PtPS (001) (P213, cubic), 8.7 Å thick layer
functional: TM
work function φ: 5.3 eV

SnSc2N (11-20) (R-3m, rhombohedral), 8.2 Å thick layer
functional: HSE06 hybrid DFT
work function φ: 3.3 eV

Ga2InBaGe (100) (C2, monoclinic), 9.7 Å thick layer
functional: r2SCAN meta-GGA
work function φ: 3.6 eV

BiCa2Sb (11-20) (R3m, rhombohedral), 7.3 Å thick layer
functional: DFT (PBEsol)
work function φ: 3.6 eV

Au6PdMg2 (010) (C2/m, monoclinic), 5.9 Å thick layer
functional: HSE06 hybrid DFT
work function φ: 4.5 eV

RhIrGe4 (110) (I41/amd, tetragonal), 4.2 Å thick layer
functional: r2SCAN meta-GGA
work function φ: 4.8 eV

In3AuSr3Ge2 (10-10) (P-62m, hexagonal), 6.5 Å thick layer
functional: r2SCAN meta-GGA
work function φ: 3.1 eV

Rh2Ge, (100)-oriented film, thickness ~11 Å, Au replacing the outermost Rh atoms
functional: optB86b-vdW
work function φ: 4.7 eV

InIrNb (10-10) (P-62m, hexagonal), 13.3 Å thick layer
functional: DFT-LDA
work function φ: 4.4 eV

NiCoZr2 (010) (P21/m, monoclinic), 8.0 Å thick layer
functional: r²SCAN+rVV10
work function φ: 4.1 eV

Mn5ZnGa4 (P4/mmm), (110) surface, 7.6 Å film
functional: HSE03
work function φ: 4.2 eV

IrYCa (110) (F-43m, cubic), 21.4 Å thick layer
functional: r2SCAN meta-GGA
work function φ: 3.0 eV

Ni3Sr2 (100) (Immm, orthorhombic), 8.4 Å thick layer
functional: DFT (PBEsol)
work function φ: 2.8 eV

Sn2NiPd (10-10) (P-3m1, trigonal), 13.9 Å thick layer
functional: r2SCAN meta-GGA
work function φ: 4.3 eV

InMg5 (10-10) (R32, rhombohedral), 4.7 Å thick layer
functional: DFT (PBEsol)
work function φ: 3.7 eV

MoTaS3Se (Cm, monoclinic), nanosheet, 1-layer
functional: DFT-LDA
remark: doubtful
work function φ: 5.9 eV

Al5Co4Ru (110) (P4/mmm, tetragonal), 8.1 Å thick layer
functional: HSE06 hybrid DFT
work function φ: 4.7 eV

GaNi5Ir2 (110) (Fmmm, orthorhombic), 4.2 Å thick layer
functional: DFT (PBEsol)
work function φ: 5.2 eV

Zn2ZrSc (110) (P4/mmm, tetragonal), 9.2 Å thick layer
functional: DFT (PBEsol)
work function φ: 3.9 eV

L12 Pt3Sn (Pm-3m), (311) surface, 3.6 Å film
functional: HSE06 hybrid DFT
work function φ: 5.0 eV

Ge6SiC (010) (Cm, monoclinic), 5.6 Å thick layer
functional: HSE06 hybrid DFT
work function φ: 5.0 eV

Zn2CuBa (11-20) (R-3m, rhombohedral), 4.3 Å thick layer
functional: HSE06 hybrid DFT
work function φ: 2.7 eV

Mn5Nb4Zr (110) (P4/mmm, tetragonal), 6.5 Å thick layer
functional: DFT (PBEsol)
work function φ: 4.4 eV

Mo3Ta (100) (C2/m, monoclinic), 7.9 Å thick layer
functional: optB88-vdW
work function φ: 3.8 eV

CoPdNi3 (Cm), (010) surface, 5.1 Å film
functional: HSE06 hybrid DFT
remark: doubtful: the cells may be in different spin or electronic states, so their differences needn't come from the stated change
work function φ: 4.1 eV

Bi4Rh (110) (P4/nbm, tetragonal), 6.6 Å thick layer
functional: DFT (PBEsol)
remark: doubtful
work function φ: 4.0 eV

TaSn2 (I4/mcm), (101) surface, 10.8 Å film
functional: optB88-vdW
work function φ: 4.5 eV

CaBSi (11-20) (P-6m2, hexagonal), 8.8 Å thick layer
functional: r²SCAN+rVV10
remark: doubtful
work function φ: 3.5 eV

TiGaAl (I41/amd), (001) surface, 6.0 Å film
functional: r2SCAN meta-GGA
work function φ: 4.3 eV

Al5CuIr4 (110) (P4/mmm, tetragonal), 8.4 Å thick layer
functional: HSE06 hybrid DFT
work function φ: 5.1 eV

Al2Co3Mo3 (10-10) (R32, rhombohedral), 10.0 Å thick layer
functional: SOGGA
work function φ: 4.6 eV

Ti2ZrC3 (110) (I4/mmm, tetragonal), 8.9 Å thick layer
functional: HSE06 hybrid DFT
work function φ: 4.2 eV